DFT results

According to r2SCAN meta-GGA, a (30-32) slab of Zn₂Ni [P-62m, no. 189] (spin-paired calculation) has a surface formation energy of 1.4 J m⁻².